First-principles data

Li on Zn's site next to Mg on Zn's site in wurtzite ZnO in P63mc (charge 0, spin 1/2, about Cs symmetry, nucleus: Mg with 4 O at 1.93 to 1.97 Å, part of the defect, 3.28 Å from the atom with the most spin) was studied in HSE06 (remark: the isotropic part lacks core polarization), where its magnesium-25 hyperfine interaction along the principal axis of weakest coupling equals 0.01 MHz, its intermediate-magnitude principal value of the ²⁵Mg hyperfine tensor equals 0.24 MHz and its largest-magnitude principal value of the ²⁵Mg hyperfine tensor equals 0.30 MHz.
C on O's site next to Mg on Hf's site in monoclinic HfO2 in P21/c (charge +1, spin 1/2, on the O site with 3 Hf at a mean 2.08 Å, about C1 symmetry, nucleus: Mg with 6 O at 1.97 to 2.46 Å and 1 C at 2.16 Å, part of the defect, 2.16 Å from the atom with the most spin) was studied in HSE06 (remark: the isotropic part lacks core polarization), where its magnesium-25 hyperfine interaction along the principal axis of weakest coupling equals -12.6 MHz, its intermediate-magnitude principal value of the ²⁵Mg hyperfine tensor equals -12.6 MHz and its largest-magnitude principal value of the ²⁵Mg hyperfine tensor equals -18.2 MHz.
Pb_Mg in periclase (magnesia) (charge +1, spin 1/2, about Oh symmetry, nucleus: Mg with 6 O at 2.06 to 2.16 Å, 3.06 Å from the atom with the most spin, mean of 12 alike) was studied in HSE06 (remark: the isotropic part lacks core polarization), where its magnesium-25 hyperfine interaction along the principal axis of weakest coupling equals 0.48 MHz, its intermediate-magnitude principal value of the ²⁵Mg hyperfine tensor equals 0.63 MHz and its largest-magnitude principal value of the ²⁵Mg hyperfine tensor equals 0.71 MHz.
The C_O–Mg_Ga complex in monoclinic gallia (charge +2, spin 1/2, on the O site with 3 Ga at a mean 1.91 Å and the Ga site with 6 O at a mean 2.00 Å, about C1 symmetry, nucleus: Mg with 5 O at 1.95 to 2.11 Å, part of the defect, 3.64 Å from the atom with the most spin) was studied in HSE06 (remark: the isotropic part lacks core polarization), where its magnesium-25 hyperfine interaction along the principal axis of weakest coupling equals 0.10 MHz, its intermediate-magnitude principal value of the ²⁵Mg hyperfine tensor equals 0.11 MHz and its largest-magnitude principal value of the ²⁵Mg hyperfine tensor equals -0.30 MHz.
The B_Si–Mg_Si complex in 4H-silicon carbide (4H polytype, charge -2, spin 1/2, on the quasi-cubic site of Si and the quasi-cubic site of Si, about C1 symmetry, nucleus: Mg with 4 C at 2.07 to 2.20 Å, part of the defect, 2.2 Å from the atom with the most spin) was studied in HSE06 (remark: the isotropic part lacks core polarization), where its magnesium-25 hyperfine interaction along the principal axis of weakest coupling equals 3.05 MHz, its intermediate-magnitude principal value of the ²⁵Mg hyperfine tensor equals 3.07 MHz and its largest-magnitude principal value of the ²⁵Mg hyperfine tensor equals -7.30 MHz.